We ran r²SCAN+rVV10 on the band of the Si-O stretch of OH bonded to Si (mixed with the bend of OH bonded to Si; motion of the slab's own bonds; 5 modes per cell) at the reacting site before the step O-H* + Ir(EtCp)(cod) → O-Ir(cod)* + EtCpH (cod = 1,5-cyclooctadiene) on low-cristobalite SiO$_2$(101) (single-silanol coverage: 4.9 nm⁻²) (supercell cross-section 1.6 nm²) (remark: such values missed their lab check in r2SCAN+rVV10) and found that its lowest harmonic frequency in the band is 891 cm^-1 and its upper end of the band's harmonic frequency range is 957 cm^-1.